Simulation summary

formula	symmetry	functional	volume [A^3/atom]
KAg3Cl6	Cmmm	PBEsol	25.0